{"formula": "MgCu2In2S5", "sg": "Cm", "case": "+4.5% biaxial strain in the (010) plane, other dimensions held", "xc": "r²SCAN", "lowest q = 0 optical phonon frequency ν_opt (minus sign if imaginary) [cm⁻¹]": 46.46}
{"formula": "Pb₃SSnTe₃", "sg": "R3m, no. 160", "xc": "GGA-PBEsol", "lowest q = 0 optical phonon frequency ν_opt (minus sign if imaginary) [cm⁻¹]": 35.20}
{"formula": "GeNi₂", "sg": "P6₃/mmc, no. 194", "case": "-2% biaxial strain in the (0001) plane", "xc": "HSE", "lowest q = 0 optical phonon frequency ν_opt (minus sign if imaginary) [cm⁻¹]": 80.49}
{"formula": "C₂F₄Lu₃Sc", "sg": "Cm, no. 8", "xc": "r²SCAN", "lowest q = 0 optical phonon frequency ν_opt (minus sign if imaginary) [cm⁻¹]": 98.70}
{"formula": "SnFe3Ge2", "sg": "P6/mmm", "xc": "PET-OMat-S (machine-learned potential)", "lowest q = 0 optical phonon frequency ν_opt (minus sign if imaginary) [cm⁻¹]": 72.38}
{"formula": "orthorhombic Cu₂GeSe₃", "case": "+0.5% biaxial strain in the (010) plane", "xc": "GGA-PBEsol", "lowest q = 0 optical phonon frequency ν_opt (minus sign if imaginary) [cm⁻¹]": 52.66}
{"formula": "CuBO2", "sg": "I-42d", "xc": "MACE-MPA-0 (machine-learned potential)", "lowest q = 0 optical phonon frequency ν_opt (minus sign if imaginary) [cm⁻¹]": 57.60}
{"formula": "Cu2Al2SeS3", "sg": "C2", "xc": "HSE", "lowest q = 0 optical phonon frequency ν_opt (minus sign if imaginary) [cm⁻¹]": 73.22}
{"formula": "CrSi2", "sg": "Fddd", "case": "+3% biaxial strain in the (001) plane", "xc": "r²SCAN", "lowest q = 0 optical phonon frequency ν_opt (minus sign if imaginary) [cm⁻¹]": 175.4}
{"formula": "CuMoNbTi", "sg": "F4̄3m, no. 216", "case": "+0.5% biaxial strain in the (001) plane", "xc": "PET-MAD-S 1.6 (machine-learned potential)", "lowest q = 0 optical phonon frequency ν_opt (minus sign if imaginary) [cm⁻¹]": 167.9}
{"formula": "AlAs₇Ga₃In₃", "sg": "R3m, no. 160", "xc": "r²SCAN", "lowest q = 0 optical phonon frequency ν_opt (minus sign if imaginary) [cm⁻¹]": 29.68, "lattice thermal conductivity at 300 K, averaged over x, y and z [W/m·K]": 16.99, "κL (⊥ c, 300 K) [W/m·K]": 19.25, "lattice thermal conductivity κL along c at 300 K [W/m·K]": 12.47, "average κL at 300 K (isotopically pure) [W/m·K]": 17.11}
{"formula": "ordered In₀.₄Ga₀.₄Al₀.₂N", "sg": "R3m, no. 160", "xc": "GFN1-xTB (tight binding)", "lowest q = 0 optical phonon frequency ν_opt (minus sign if imaginary) [cm⁻¹]": 47.19}
{"formula": "alpha-Li₂O", "case": "+4.5% uniaxial strain along [001], other dimensions held", "xc": "PET-OMAD-S (machine-learned potential)", "lowest q = 0 optical phonon frequency ν_opt (minus sign if imaginary) [cm⁻¹]": 405.7}
{"formula": "As₂BiCsZn₄", "sg": "P4/mmm, no. 123", "case": "at 1.5 GPa", "xc": "HSE", "lowest q = 0 optical phonon frequency ν_opt (minus sign if imaginary) [cm⁻¹]": -37.94}
{"formula": "AsAu₂S₄Sb", "sg": "P1, no. 1", "case": "-2% biaxial strain in the (010) plane", "xc": "r²SCAN", "lowest q = 0 optical phonon frequency ν_opt (minus sign if imaginary) [cm⁻¹]": 36.00, "⟨ε∞⟩": 8.290, "mean long-wavelength refractive index": 2.879}
{"formula": "Na₄P₂Ra", "sg": "R3̄m, no. 166", "case": "-3% uniaxial strain along [1-100]", "xc": "PET-MAD-S 1.6+D3(BJ) (machine-learned potential)", "lowest q = 0 optical phonon frequency ν_opt (minus sign if imaginary) [cm⁻¹]": 40.85}
{"formula": "AlCa₂O₆Ta", "sg": "Fm3̄m, no. 225", "xc": "HSE", "lowest q = 0 optical phonon frequency ν_opt (minus sign if imaginary) [cm⁻¹]": -188.8}
{"formula": "Al₃Hf₂Zr", "sg": "Cmmm, no. 65", "xc": "PET-OMat-S (machine-learned potential)", "lowest q = 0 optical phonon frequency ν_opt (minus sign if imaginary) [cm⁻¹]": 118.4}
{"formula": "GaKSe₂", "sg": "C2/c, no. 15", "case": "+1.6% biaxial strain in the (001) plane", "xc": "r²SCAN", "lowest q = 0 optical phonon frequency ν_opt (minus sign if imaginary) [cm⁻¹]": 24.08, "⟨ε∞⟩": 4.114, "mean long-wavelength refractive index": 2.028}
{"formula": "ordered CuS₀.₅Te₀.₅", "sg": "I4̄2d, no. 122", "xc": "GGA-PBEsol", "lowest q = 0 optical phonon frequency ν_opt (minus sign if imaginary) [cm⁻¹]": 55.90}
{"formula": "ordered Hg₀.₅Cd₀.₅C₂N₂S₂", "sg": "I4̄, no. 82", "observed": "refractive index = 1.7583 (single crystal, at 589.3 nm, along c, 293 K)", "xc": "r²SCAN", "lowest q = 0 optical phonon frequency ν_opt (minus sign if imaginary) [cm⁻¹]": 28.90, "⟨ε∞⟩": 3.424, "mean long-wavelength refractive index": 1.850, "ne − no": -0.208}
{"formula": "PRhSr", "sg": "P6₃/mmc, no. 194", "xc": "GGA-PBEsol", "lowest q = 0 optical phonon frequency ν_opt (minus sign if imaginary) [cm⁻¹]": 71.30}
{"formula": "Na2TiSe3", "sg": "Imm2", "case": "on the lattice of Ag2TiSe3", "xc": "GGA-PBEsol", "lowest q = 0 optical phonon frequency ν_opt (minus sign if imaginary) [cm⁻¹]": -35.05, "⟨ε∞⟩": 5.246, "mean long-wavelength refractive index": 2.291}
{"formula": "ordered Ta₁.₅Nb₀.₅Mo", "sg": "P4/mmm, no. 123", "xc": "GGA-PBEsol", "lowest q = 0 optical phonon frequency ν_opt (minus sign if imaginary) [cm⁻¹]": 60.13}